With r²SCAN+rVV10, we obtain for the reaction Si-O + NH3 → Si-NH2 + H-O of one molecule with one Si-O bond in ZrSiO4 in non-crystalline form (for a representative 1.64 Å bond between the Si under attack (bound to 4 O) and the leaving-group O (bound to 1 Si and 2 Zr, at 113° and 132° to the bond)) (remark: a learned potential made the glass) a calculated Eg(Γ) before the molecule arrives of 4.21 eV, a calculated reactant-state energy gap of the cell at the Gamma point (molecule alongside) of 4.19 eV, a calculated supercell bandgap at the Γ point in the transition state of 3.48 eV and a calculated Γ-point electronic gap of the cell in the reaction's final state of 4.05 eV. Calculations on the reaction Si-O + HCl → Si-Cl + H-O of one molecule with one Si-O bond in densified amorphous SiO2 (at one 1.62 Å bond picked as typical, with the attacked Si bonded to 4 O, and the leaving O to 2 Si at an angle of 139° to the bond) with PBE0-D3(BJ) on r²SCAN+rVV10 geometries (remark: the glass is a bond-switching model) yield a calculated Eg(Γ) before the molecule arrives of 8.25 eV and a calculated reactant-state energy gap of the cell at the Gamma point (molecule alongside) of 7.42 eV. Calculations on the reaction As-Se + NH3 → As-NH2 + H-Se of one molecule with one As-Se bond in As2Se3 in non-crystalline form (one bond selected for low TS and product energies, r = 2.43 Å, CN(attacked As) = 3 Se, CN(leaving Se) = 2 As, angle at the leaving atom 91°) with r²SCAN+rVV10 (remark: a learned potential made the glass) yield a calculated Eg(Γ) before the molecule arrives of 1.53 eV, a calculated reactant-state energy gap of the cell at the Gamma point (molecule alongside) of 1.49 eV, a calculated supercell bandgap at the Γ point in the transition state of 1.48 eV and a calculated Γ-point electronic gap of the cell in the reaction's final state of 1.40 eV. With r²SCAN+rVV10, we obtain for the reaction Al-O + HF → Al-F + H-O of one molecule with one Al-O bond in MgAl2O4 in non-crystalline form (for cleavage of one typical 1.73 Å bond between the Al under attack (bound to 4 O) and the departing O (bound to 2 Al and 2 Mg, at 118°, 127° and 130° to that bond)) (remark: a learned potential made the glass) a calculated Eg(Γ) before the molecule arrives of 3.99 eV. With PBE0-D3(BJ) on r²SCAN+rVV10 geometries, we obtain for the reaction Si-H + HBr → Si-Br + H2 of one molecule with one Si-H bond in hydrogenated amorphous silicon, with 10% H (modelled as H12Si108) (at one 1.5 Å bond picked as typical, with the attacked Si bonded to H at 1.50, Si at 2.38, Si at 2.39 and Si at 2.41 Å, and the leaving H to 1 Si) (remark: a learned potential made the glass) a calculated Eg(Γ) before the molecule arrives of 2.23 eV, a calculated reactant-state energy gap of the cell at the Gamma point (molecule alongside) of 2.24 eV, a calculated supercell bandgap at the Γ point in the transition state of 2.27 eV and a calculated Γ-point electronic gap of the cell in the reaction's final state of 2.21 eV. Calculations on the reaction B-N + HBr → B-Br + H-N of one molecule with one B-N bond in amorphous SiBCN with 8% H (modelled as Si28B24N54C8H10) (at one 1.44 Å bond picked as typical, with the attacked B bonded to 2 N and 1 C, and the leaving N to 2 B and 1 Si at angles of 98° and 129° to the bond) with PBE0-D3(BJ) on r²SCAN+rVV10 geometries (remark: the glass is a bond-switching model; this glass's gap and easiest reactions may be those of defects) yield a calculated Eg(Γ) before the molecule arrives of 3.82 eV and a calculated reactant-state energy gap of the cell at the Gamma point (molecule alongside) of 4.37 eV. Calculations on the reaction Si-O + CH3OH → Si-OCH3 + H-O of one molecule with one Si-O bond in amorphous La2Si2O7 (at one 1.64 Å bond picked as typical, with the attacked Si bonded to 4 O, and the leaving O to 1 Si and 2 La at angles of 86° and 165° to the bond) with PBE0-D3(BJ) on r²SCAN+rVV10 geometries (remark: a learned potential made the glass) yield a calculated Eg(Γ) before the molecule arrives of 6.68 eV. With PBE0-D3(BJ) on r²SCAN+rVV10 geometries, we obtain for the reaction In-O + H2S → In-SH + H-O of one molecule with one In-O bond in In2O3 in non-crystalline form (at one 2.36 Å bond chosen for a low-lying TS, where the attacked In has 6 O neighbors and the leaving O has 4 In, at 93°, 93° and 134° to the bond) (remark: a learned potential made the glass; the molecule falls apart with no barrier) a calculated Γ-point electronic gap of the cell in the reaction's final state of 2.38 eV.